compound & symmetry & case & functional & outward displacement from the ideal bulk position [Å] & displacement parallel to the surface from the ideal bulk site [Å] & Bader charge [e] & d_min(Sn-Cu) [Å] \\
\hline
Cu3Sn & Pmmn & (010) surface, D0a structure, axes b < c < a, 17.1 Å slab, relaxed in the 1×1 cell, cut between atomic planes 2.14 Å apart, with Cu and Sn outermost on both sides, for the Sn atom 2.40 Å below the outermost atom & r²SCAN & 0.01 & 0.03 & 0.28 & 2.659 \\